Crystal, Functional, Remark, Fraction of the nitride etch rate due to the additive, log₁₀ of the nitride selectivity S_nitride
HF/trifluoroacetic acid at 180 °C and 3000 Pa, B3LYP-D3(BJ) saddle energies with OrbMol vibrations in Eyring rates, "the pressure is the additive's, beside 1,000 Pa of HF", 0.99, 6.24